MgMoN<sub>2</sub> (space group #194), at 3 GPa by PBEsol => calculated smallest direct gap 1.644 eV
Zn3CdSSeTe2 (space group Cm) by HSE06 => volume 26.5 Å³ per atom
SrMg<sub>5</sub>Te<sub>6</sub> (space group #12) by PBEsol => static permittivity 24.3
Cu<sub>2</sub>AlGaTe<sub>4</sub> (space group #82) by HSE06 => lattice constant a 6.068 Å, lattice constant c 12.02 Å, density 5.511 g/cm³, mean distance to the nearest neighbour 2.609 Å
Fe<sub>2</sub>GaGe (space group #225) by r2SCAN => density of states within about 0.2 eV of the Fermi level 0.802 states/eV per atom, mean Fermi velocity 3.265 10⁵ m/s
WMoSn (space group #139), -1% biaxial strain in the (001) plane by optB88-vdW => density of states within about 0.2 eV of the Fermi level 0.334 states/eV per atom
RuZn6 (space group Fm-3m) by PET-MAD-S 1.6 (machine-learned potential) => volume 14.9 Å³ per atom
Pb6Bi3IBr2 (space group C2/m) by r2SCAN => density 8.309 g/cm³, mean distance to the nearest neighbour 3.235 Å, lattice constant a 8.108 Å, lattice constant b 14.04 Å, lattice constant c 8.046 Å, β of the conventional cell 109.7 °
ZrHfS<sub>3</sub>Te (space group #156) by r²SCAN+rVV10+SOC => density of states within about 0.2 eV of the Fermi level 0.219 states/eV per atom
CsCl-type PdIn, -1% biaxial strain in the (111) plane by WC => calculated band gap 0.00 eV [measured: unstrained PdIn (B2, Pm-3m): band gap 0 eV (a metal, no gap)]
CaBiS2Br (space group C2/m) by LDA => hole mass (harmonic mean over directions) 2.420 m_e
Ca<sub>2</sub>Ge<sub>3</sub>O<sub>8</sub> (space group #12) by r2SCAN => volume 11.6 Å³ per atom